First-principles data

At the LAK on r2SCAN geometries level, an O atom (bonded to 2 In and 2 Zn; 3.57 Å from the defect) at interstitial H (charge -1; as H on metal; nearest metals In at 1.8 Å, Ga at 2.8 Å, In at 3.1 Å, In at 3.1 Å and Zn at 3.2 Å) in a-InGaZnO4 (low density, 4.75 g/cc) (remark: such values missed their lab check; a learned potential made the glass; usually not the lowest form at this charge; the sign means little, as η is near 1) shows a ¹⁷O quadrupole coupling C_Q (eQV_zz/h) of 1.36 MHz.